DFT results

Cu5Pd4Sn3 (space group P3m1, #156) / PET-OMat-S (machine-learned potential) / lowest zone-center optical phonon frequency (negative if imaginary) 18.66 1/cm
AlFe2La3O9 (space group Cmmm, #65) / DFT-PBEsol / calculated band gap Eg 0.00 eV
InAl2N3 (space group Immm), on the lattice of GaAl2N3 / DFT-PBE (remark: without LO-TO splitting) / maximum zone-center phonon frequency (no LO-TO splitting) 828 1/cm
rock salt hafnium mononitride / DFT (r2SCAN) / N(E) within ~0.2 eV of EF 0.301 states/eV per atom / ⟨vF⟩ 10.99 10⁵ m/s
CdSSeZn (space group I212121, #24) / DFT-PBE / volume 24.6 Å³/atom
Mg2SeTe3Zn2 (space group Pm, #6) / MACE-MPA-0 (machine-learned potential) / volume 30.6 Å³/atom
HCl (space group I4mm), at 2 GPa / GW (G0W0@LDA) / calculated band gap Eg 8.06 eV
low quartz (silicon dioxide), +3% biaxial strain in the (11-20) plane / non-SCC DFTB (tight binding) / E_strained − E_unstrained 5.324 meV atom⁻¹ / mean biaxial stress (tension positive) 2.237 GPa
O6Si2Sn (space group C222, #21) / DFT-PBEsol / mass density 3.090 g/cm^3 / avg. NN distance rNN 1.651 Å / lattice parameter along the a axis 5.207 Å / cell length b 9.532 Å / lattice parameter c 5.865 Å / Sn-site bond length averaged over the 4 nearest neighbours 1.932 Å
KAg2Cl3 (space group Immm) / DFT-PBEsol / bulk modulus K 35 GPa
Mn2Fe4CdPb (space group R-3m) / DFT-PBE / N(E) within ~0.2 eV of EF 1.215 states/eV per atom / spin polarisation in the vicinity of the Fermi level -44.56 % / largest local spin magnetic moment μ_spin 2.733 μ_B
AsB6N5 (space group Cm, #8) / DFT-PBEsol (remark: doubtful: the gap is so narrow that the bands may be inverted) / me* 0.43 m_e
CaHg2P2 (space group I4/mmm, #139) / PBE+D3(BJ) / N(E) within ~0.2 eV of EF 0.407 states/eV per atom
PbSSeSn (space group Pm, #6) / HSE06@PBE / calculated band gap Eg 1.23 eV
CoGe2Ni (space group Pmc21, #26), +1% uniaxial strain along [010] / DFT (LDA) / longest Co bond length in the first coordination shell 2.834 Å / avg. transverse strain εT -0.312 %
AlB2N3 (space group R-3c) / vdW-DF2 / volume 11.2 Å³/atom